Relaxed structures from a DFT study of CHOH adsorbed on Ru(10-15) precovered with 1.2 dmbd per nm²

They can include metastable forms and reference structures, such as a clean host or a free molecule. Learned potentials proposed many of the starting structures, and made any amorphous part.

A slab (C13H22ORu100), relaxed in rev-vdW-DF2 with the first 50 atoms held:
136
Lattice="14.2115 0 0 -6.4626 11.9131 0 0 0 25" pbc="T T F"
Ru 7.378 0.919 6
Ru 6.086 3.301 6
Ru 4.793 5.684 6
Ru 3.501 8.067 6
Ru 2.208 10.449 6
Ru 0.273 0.148 6.134
Ru -1.02 2.53 6.134
Ru -2.312 4.913 6.134
Ru -3.605 7.296 6.134
Ru -4.897 9.678 6.134
Ru 4.793 1.058 6.803
Ru 3.501 3.441 6.803
Ru 2.208 5.824 6.803
Ru 0.916 8.206 6.803
Ru -0.377 10.589 6.803
Ru 11.899 0.287 6.937
Ru 10.607 2.67 6.937
Ru 9.314 5.053 6.937
Ru 8.022 7.435 6.937
Ru 6.729 9.818 6.937
Ru 2.208 1.198 7.607
Ru 0.916 3.581 7.607
Ru -0.377 5.963 7.607
Ru -1.669 8.346 7.607
Ru -2.962 10.729 7.607
Ru 9.314 0.427 7.741
Ru 8.022 2.81 7.741
Ru 6.729 5.192 7.741
Ru 5.437 7.575 7.741
Ru 4.144 9.957 7.741
Ru -0.377 1.338 8.411
Ru -1.669 3.72 8.411
Ru -2.962 6.103 8.411
Ru -4.254 8.485 8.411
Ru -5.547 10.868 8.411
Ru 6.729 0.567 8.544
Ru 5.437 2.949 8.544
Ru 4.144 5.332 8.544
Ru 2.852 7.714 8.544
Ru 1.559 10.097 8.544
Ru 11.25 1.477 9.214
Ru 9.957 3.86 9.214
Ru 8.665 6.242 9.214
Ru 7.372 8.625 9.214
Ru 6.08 11.008 9.214
Ru 4.144 0.706 9.348
Ru 2.852 3.089 9.348
Ru 1.559 5.471 9.348
Ru 0.267 7.854 9.348
Ru -1.026 10.237 9.348
Ru 8.676 1.623 10.016
Ru 7.38 4.003 10.02
Ru 6.086 6.384 10.022
Ru 4.789 8.775 10.018
Ru 3.507 11.158 10.022
Ru 1.56 0.847 10.116
Ru 0.268 3.232 10.114
Ru -1.017 5.616 10.116
Ru -2.309 8 10.119
Ru -3.611 10.381 10.112
Ru 6.076 1.754 10.79
Ru 4.779 4.146 10.777
Ru 3.495 6.53 10.76
Ru 2.199 8.914 10.796
Ru 0.915 11.281 10.793
Ru 13.176 0.971 10.949
Ru 11.879 3.372 10.939
Ru 10.588 5.744 10.944
Ru 9.307 8.117 10.938
Ru 8.011 10.504 10.918
Ru 3.468 1.873 11.616
Ru 2.183 4.267 11.627
Ru -0.396 9.035 11.632
Ru 9.284 3.499 11.75
Ru 7.99 5.878 11.734
Ru 0.904 6.645 11.653
Ru 6.698 8.261 11.706
Ru 5.422 10.644 11.729
Ru -1.692 11.417 11.655
Ru 10.584 1.117 11.753
Ru 0.874 2.024 12.328
Ru -0.419 4.404 12.335
Ru -1.716 6.79 12.339
Ru -2.971 9.182 12.319
Ru -4.299 11.565 12.329
Ru 7.968 1.24 12.48
Ru 6.697 3.639 12.456
Ru 5.383 6.013 12.463
Ru 4.081 8.404 12.483
Ru 2.837 10.795 12.466
Ru 12.573 2.221 13.09
Ru 11.3 4.594 13.088
Ru 10.025 6.985 13.123
Ru 8.708 9.329 13.141
Ru 7.448 11.746 13.143
Ru 5.492 1.403 13.265
Ru 4.149 3.783 13.285
Ru 2.871 6.183 13.287
Ru 1.646 8.526 13.297
Ru 0.258 11.036 13.297
H -0.936 8.623 14.557
C 0.693 9.648 14.73
H 6.325 8.421 14.811
C 8.998 8.111 15.01
C 4.642 2.639 15.141
H 1.954 3.016 15.102
H 5.448 9.933 15.057
H 8.13 7.477 15.213
C 7.594 10.186 15.173
C 4.591 4.083 15.341
C 3.295 4.754 15.334
H 5.923 5.812 15.265
O -0.361 8.943 15.298
C 8.903 9.545 15.251
H -4.013 11.3 15.348
C 7.436 11.62 15.288
H 3.785 2.028 15.445
H 5.614 2.18 15.426
H 6.743 4.251 15.442
H 1.137 4.556 15.383
C 3.183 6.198 15.42
H 9.955 7.661 15.35
C 6.335 9.366 15.374
H -3.176 9.752 15.543
H 1.346 10.016 15.543
C 2.031 3.97 15.643
H 12.926 0.048 15.663
H 0.525 0.3 15.665
C 5.848 4.82 15.739
H 4.069 6.778 15.69
C -4.105 10.291 15.778
H 2.267 6.575 15.89
H 6.233 9.13 16.45
H 2 3.754 16.728
H 5.874 4.963 16.835
H -4.176 10.391 16.877

A slab (C13H22ORu100), relaxed in rev-vdW-DF2 with the first 50 atoms held:
136
Lattice="14.2115 0 0 -6.4626 11.9131 0 0 0 25" pbc="T T F"
Ru 7.378 0.919 6
Ru 6.086 3.301 6
Ru 4.793 5.684 6
Ru 3.501 8.067 6
Ru 2.208 10.449 6
Ru 0.273 0.148 6.134
Ru -1.02 2.53 6.134
Ru -2.312 4.913 6.134
Ru -3.605 7.296 6.134
Ru -4.897 9.678 6.134
Ru 4.793 1.058 6.803
Ru 3.501 3.441 6.803
Ru 2.208 5.824 6.803
Ru 0.916 8.206 6.803
Ru -0.377 10.589 6.803
Ru 11.899 0.287 6.937
Ru 10.607 2.67 6.937
Ru 9.314 5.053 6.937
Ru 8.022 7.435 6.937
Ru 6.729 9.818 6.937
Ru 2.208 1.198 7.607
Ru 0.916 3.581 7.607
Ru -0.377 5.963 7.607
Ru -1.669 8.346 7.607
Ru -2.962 10.729 7.607
Ru 9.314 0.427 7.741
Ru 8.022 2.81 7.741
Ru 6.729 5.192 7.741
Ru 5.437 7.575 7.741
Ru 4.144 9.957 7.741
Ru -0.377 1.338 8.411
Ru -1.669 3.72 8.411
Ru -2.962 6.103 8.411
Ru -4.254 8.485 8.411
Ru -5.547 10.868 8.411
Ru 6.729 0.567 8.544
Ru 5.437 2.949 8.544
Ru 4.144 5.332 8.544
Ru 2.852 7.714 8.544
Ru 1.559 10.097 8.544
Ru 11.25 1.477 9.214
Ru 9.957 3.86 9.214
Ru 8.665 6.242 9.214
Ru 7.372 8.625 9.214
Ru 6.08 11.008 9.214
Ru 4.144 0.706 9.348
Ru 2.852 3.089 9.348
Ru 1.559 5.471 9.348
Ru 0.267 7.854 9.348
Ru -1.026 10.237 9.348
Ru 8.674 1.624 10.016
Ru 7.38 4.005 10.019
Ru 6.089 6.386 10.022
Ru 4.794 8.772 10.019
Ru 3.503 11.156 10.017
Ru 1.56 0.844 10.111
Ru 0.271 3.234 10.113
Ru -1.017 5.612 10.116
Ru -2.31 7.998 10.124
Ru -3.61 10.378 10.115
Ru 6.078 1.753 10.788
Ru 4.78 4.147 10.778
Ru 3.496 6.532 10.759
Ru 2.195 8.913 10.794
Ru 0.912 11.279 10.793
Ru 11.889 3.361 10.942
Ru 10.591 5.737 10.938
Ru 9.298 8.132 10.942
Ru 8.02 10.513 10.929
Ru 13.173 0.982 10.952
Ru 3.47 1.881 11.612
Ru 2.186 4.273 11.621
Ru -0.399 9.035 11.633
Ru 10.583 1.113 11.737
Ru 0.902 6.645 11.655
Ru 6.708 8.263 11.725
Ru 5.417 10.64 11.72
Ru -1.695 11.412 11.653
Ru 9.288 3.492 11.751
Ru 7.99 5.878 11.751
Ru 0.907 2.041 12.318
Ru -0.415 4.401 12.337
Ru -1.715 6.781 12.34
Ru -3.007 9.167 12.345
Ru -4.29 11.563 12.328
Ru 7.966 1.239 12.481
Ru 6.7 3.638 12.456
Ru 5.387 6.017 12.462
Ru 4.082 8.402 12.479
Ru 2.833 10.796 12.463
Ru 12.61 2.208 13.121
Ru 11.3 4.578 13.086
Ru 9.995 6.94 13.085
Ru 8.732 9.361 13.14
Ru 7.42 11.76 13.145
Ru 5.492 1.405 13.261
Ru 4.149 3.786 13.285
Ru 2.871 6.187 13.289
Ru 1.646 8.526 13.297
Ru 0.257 11.037 13.297
H -0.953 8.667 14.605
C 0.704 9.657 14.734
H 5.379 9.71 14.852
C 13.379 0.846 15.081
C 4.638 2.635 15.137
H 1.958 3.012 15.089
H 7.107 8.561 15.139
H 4.687 11.322 15.083
C 6.845 11.309 15.146
C 8.066 9.086 15.163
C 8.081 10.526 15.247
H 12.42 1.364 15.294
C 4.588 4.079 15.342
C 3.292 4.749 15.333
H 5.925 5.807 15.274
O -0.343 8.966 15.325
H 1.805 0.233 15.439
H 3.783 2.023 15.441
H 5.61 2.175 15.42
H 6.739 4.244 15.447
H 1.133 4.548 15.376
C 3.177 6.193 15.422
C 5.506 10.658 15.397
H 0.03 1.369 15.497
H 1.379 10.019 15.533
C 2.027 3.963 15.637
C 5.844 4.813 15.743
H 4.063 6.771 15.696
H 8.846 8.557 15.723
H -4.013 10.519 15.709
H 2.26 6.568 15.892
C -4.893 11.159 15.86
H 5.397 10.452 16.479
H 1.994 3.742 16.721
H 5.869 4.953 16.84
H -5.052 11.28 16.947

A slab (C13H22ORu100), relaxed in rev-vdW-DF2 with the first 50 atoms held:
136
Lattice="14.2115 0 0 -6.4626 11.9131 0 0 0 25" pbc="T T F"
Ru 7.378 0.919 6
Ru 6.086 3.301 6
Ru 4.793 5.684 6
Ru 3.501 8.067 6
Ru 2.208 10.449 6
Ru 0.273 0.148 6.134
Ru -1.02 2.53 6.134
Ru -2.312 4.913 6.134
Ru -3.605 7.296 6.134
Ru -4.897 9.678 6.134
Ru 4.793 1.058 6.803
Ru 3.501 3.441 6.803
Ru 2.208 5.824 6.803
Ru 0.916 8.206 6.803
Ru -0.377 10.589 6.803
Ru 11.899 0.287 6.937
Ru 10.607 2.67 6.937
Ru 9.314 5.053 6.937
Ru 8.022 7.435 6.937
Ru 6.729 9.818 6.937
Ru 2.208 1.198 7.607
Ru 0.916 3.581 7.607
Ru -0.377 5.963 7.607
Ru -1.669 8.346 7.607
Ru -2.962 10.729 7.607
Ru 9.314 0.427 7.741
Ru 8.022 2.81 7.741
Ru 6.729 5.192 7.741
Ru 5.437 7.575 7.741
Ru 4.144 9.957 7.741
Ru -0.377 1.338 8.411
Ru -1.669 3.72 8.411
Ru -2.962 6.103 8.411
Ru -4.254 8.485 8.411
Ru -5.547 10.868 8.411
Ru 6.729 0.567 8.544
Ru 5.437 2.949 8.544
Ru 4.144 5.332 8.544
Ru 2.852 7.714 8.544
Ru 1.559 10.097 8.544
Ru 11.25 1.477 9.214
Ru 9.957 3.86 9.214
Ru 8.665 6.242 9.214
Ru 7.372 8.625 9.214
Ru 6.08 11.008 9.214
Ru 4.144 0.706 9.348
Ru 2.852 3.089 9.348
Ru 1.559 5.471 9.348
Ru 0.267 7.854 9.348
Ru -1.026 10.237 9.348
Ru 8.675 1.624 10.014
Ru 7.381 4.005 10.019
Ru 6.088 6.382 10.019
Ru 4.791 8.77 10.015
Ru 3.502 11.157 10.016
Ru 1.562 0.844 10.116
Ru 0.275 3.233 10.116
Ru -1.015 5.615 10.11
Ru -2.306 7.998 10.121
Ru -3.608 10.38 10.117
Ru 6.076 1.753 10.79
Ru 4.781 4.147 10.777
Ru 3.495 6.529 10.758
Ru 2.197 8.912 10.795
Ru 0.915 11.28 10.791
Ru 11.882 3.367 10.94
Ru 10.59 5.741 10.94
Ru 9.294 8.132 10.943
Ru 8.015 10.516 10.922
Ru 13.172 0.97 10.95
Ru 3.468 1.875 11.616
Ru 2.188 4.272 11.623
Ru -0.391 9.036 11.63
Ru 10.584 1.116 11.745
Ru 7.992 5.881 11.748
Ru 0.906 6.647 11.656
Ru 6.696 8.268 11.716
Ru 5.406 10.631 11.723
Ru -1.694 11.415 11.656
Ru 9.283 3.494 11.754
Ru 0.88 2.043 12.321
Ru -0.415 4.408 12.329
Ru -1.708 6.786 12.333
Ru -2.975 9.159 12.329
Ru -4.274 11.557 12.321
Ru 7.966 1.239 12.479
Ru 6.697 3.637 12.457
Ru 5.384 6.015 12.462
Ru 4.08 8.403 12.48
Ru 2.836 10.794 12.464
Ru 12.594 2.235 13.084
Ru 11.301 4.589 13.087
Ru 10.021 6.959 13.082
Ru 8.706 9.353 13.132
Ru 7.428 11.732 13.135
Ru 5.492 1.403 13.265
Ru 4.146 3.779 13.285
Ru 2.874 6.183 13.29
Ru 1.649 8.528 13.3
Ru 0.258 11.035 13.297
H -0.939 8.653 14.609
C 0.709 9.659 14.737
H 6.021 8.426 14.909
H 5.041 10.421 15.023
C 4.609 2.609 15.133
H 1.929 3.004 15.082
C 0.154 0.303 15.206
C -5.015 9.512 15.244
C 7.778 9.684 15.217
C 7.138 11.008 15.227
C 4.566 4.051 15.349
C 3.276 4.732 15.333
H 5.912 5.766 15.296
O -0.335 8.963 15.329
H 1.235 0.29 15.369
H 3.746 2.001 15.419
H 5.575 2.141 15.427
H 1.117 4.548 15.357
C 3.174 6.176 15.425
H 7.48 7.555 15.423
H -4.347 10.357 15.425
H 11.757 0.199 15.486
H 6.718 4.199 15.476
H 1.379 10.029 15.536
H -0.332 1.214 15.572
C 2.003 3.956 15.626
C 6.915 8.489 15.55
H -4.635 8.564 15.639
C 5.679 11.091 15.62
H 4.063 6.747 15.704
C 5.824 4.774 15.764
H 2.257 6.558 15.892
H 6.575 8.55 16.602
H 1.959 3.737 16.709
H 5.559 10.815 16.685
H 5.839 4.913 16.861

A slab (C13H22ORu100), relaxed in rev-vdW-DF2 with the first 50 atoms held:
136
Lattice="14.2115 0 0 -6.4626 11.9131 0 0 0 25" pbc="T T F"
Ru 7.378 0.919 6
Ru 6.086 3.301 6
Ru 4.793 5.684 6
Ru 3.501 8.067 6
Ru 2.208 10.449 6
Ru 0.273 0.148 6.134
Ru -1.02 2.53 6.134
Ru -2.312 4.913 6.134
Ru -3.605 7.296 6.134
Ru -4.897 9.678 6.134
Ru 4.793 1.058 6.803
Ru 3.501 3.441 6.803
Ru 2.208 5.824 6.803
Ru 0.916 8.206 6.803
Ru -0.377 10.589 6.803
Ru 11.899 0.287 6.937
Ru 10.607 2.67 6.937
Ru 9.314 5.053 6.937
Ru 8.022 7.435 6.937
Ru 6.729 9.818 6.937
Ru 2.208 1.198 7.607
Ru 0.916 3.581 7.607
Ru -0.377 5.963 7.607
Ru -1.669 8.346 7.607
Ru -2.962 10.729 7.607
Ru 9.314 0.427 7.741
Ru 8.022 2.81 7.741
Ru 6.729 5.192 7.741
Ru 5.437 7.575 7.741
Ru 4.144 9.957 7.741
Ru -0.377 1.338 8.411
Ru -1.669 3.72 8.411
Ru -2.962 6.103 8.411
Ru -4.254 8.485 8.411
Ru -5.547 10.868 8.411
Ru 6.729 0.567 8.544
Ru 5.437 2.949 8.544
Ru 4.144 5.332 8.544
Ru 2.852 7.714 8.544
Ru 1.559 10.097 8.544
Ru 11.25 1.477 9.214
Ru 9.957 3.86 9.214
Ru 8.665 6.242 9.214
Ru 7.372 8.625 9.214
Ru 6.08 11.008 9.214
Ru 4.144 0.706 9.348
Ru 2.852 3.089 9.348
Ru 1.559 5.471 9.348
Ru 0.267 7.854 9.348
Ru -1.026 10.237 9.348
Ru 8.673 1.622 10.024
Ru 7.377 4.004 10.015
Ru 6.091 6.385 10.011
Ru 4.8 8.767 10.02
Ru 3.498 11.15 10.023
Ru 1.563 0.849 10.12
Ru 0.279 3.227 10.118
Ru -1.017 5.621 10.115
Ru -2.31 7.994 10.115
Ru -3.61 10.376 10.111
Ru 6.071 1.755 10.793
Ru 4.787 4.14 10.793
Ru 3.495 6.526 10.79
Ru 2.21 8.904 10.763
Ru 0.91 11.277 10.776
Ru 13.166 0.969 10.949
Ru 10.576 5.742 10.943
Ru 8.011 10.517 10.938
Ru 11.877 3.367 10.959
Ru 9.303 8.122 10.954
Ru 3.48 1.886 11.649
Ru -0.395 9.035 11.616
Ru -1.706 11.418 11.612
Ru 10.584 1.112 11.726
Ru 9.29 3.5 11.728
Ru 2.182 4.267 11.659
Ru 8.009 5.885 11.731
Ru 0.894 6.672 11.653
Ru 6.707 8.271 11.718
Ru 5.417 10.657 11.723
Ru -0.403 4.41 12.323
Ru -1.706 6.796 12.343
Ru -2.965 9.183 12.319
Ru -4.285 11.553 12.327
Ru 0.876 2.014 12.352
Ru 7.976 1.247 12.466
Ru 6.676 3.612 12.476
Ru 5.387 6 12.471
Ru 4.094 8.379 12.475
Ru 2.809 10.763 12.469
Ru 11.361 4.593 13.148
Ru 10.027 6.991 13.131
Ru 12.588 2.276 13.159
Ru 4.191 3.814 13.229
Ru 2.917 6.188 13.228
Ru 8.734 9.34 13.151
Ru 7.443 11.75 13.151
Ru 5.468 1.449 13.265
Ru 1.571 8.551 13.295
Ru 0.266 10.944 13.291
H 9.706 2.273 14.274
C 11.367 3.15 14.65
H 5.876 8.772 14.82
H 6.804 7.284 15.048
H -1.605 9.431 15.046
O 10.239 2.518 15.081
C 9.254 8.302 15.074
C 8.02 9.069 15.14
C -0.494 11.908 15.142
H 5.9 10.843 15.157
C 6.878 11.334 15.172
H 9.127 7.218 15.28
H -0.747 7.912 15.321
C 0.569 9.637 15.329
C 8.073 10.527 15.251
H 2.861 11.376 15.34
H 6.089 1.057 15.448
C 6.721 8.333 15.37
C 1.735 8.782 15.429
C 0.689 11.091 15.375
H -1.484 11.509 15.386
H 11.946 3.447 15.547
H -4.044 8.709 15.514
H -3.968 10.81 15.467
C -0.771 8.976 15.6
H 1.526 0.361 15.698
H 13.346 0.36 15.738
H 8.381 0.917 15.707
H 2.69 9.23 15.713
H 1.569 7.799 15.884
C -4.917 11.189 15.868
C 1.96 11.744 15.858
H 6.478 8.351 16.449
H -0.994 9.047 16.682
H 2.093 11.556 16.939
H -4.924 11.008 16.959
